Calculated properties

formula, space group, theory, remark, energy of formation [eV per atom]
NiSeS, R-3m, LDA, doubtful: it includes the strain energy of another functional's geometry, -0.38
BaTa2O6 (barium metatantalate), P-31m, HSE06, -, -3.15
Ga2TeSe4, C2/m, r2SCAN+D3(BJ), -, -0.50
ScTa3Nb5, Imm2, PET-OMAD-S (machine-learned potential), -, 0.07
VRh, Cmmm, HSE06, doubtful: it includes the strain energy of another functional's geometry, -0.58
Rb2Na2MgCd3Bi4, Fmm2, PBEsol, -, -0.31
Hf3Al2, P42/mnm, HSE06, doubtful: it includes the strain energy of another functional's geometry, -0.38
CrCo2, Cmcm, PBEsol, -, -0.02
Y2Ni2Sn, P4/mbm, r2SCAN, -, -0.60
AgAu3Sn, C2/c, r2SCAN, doubtful: it includes the strain energy of another functional's geometry, -0.02
Zr2ZnN, R-3m, r2SCAN, -, -1.09
La4Zn3Ga, R-3m, r2SCAN-L, doubtful: it includes the strain energy of another functional's geometry, -0.41
SrAl5Ga, P4mm, optB88-vdW, doubtful: it includes the strain energy of another functional's geometry, -0.21
Y5AgIn4, P4/mmm, r2SCAN+SOC, -, -0.58
Pd4AuSnAs2, Immm, HSE06, -, -0.41
Zr2Ti2CrN5, I4/mmm, HSE06, doubtful: it includes the strain energy of another functional's geometry, -1.54